monoclinic C₆HF₂N₃O₆ (C2) was studied in HSE06+D3, where its calculated band gap equals 4.25 eV.
tetragonal Zr₈Rh₂FeNi (P42₁2) was studied in SG4, where its calculated band gap equals 0.00 eV.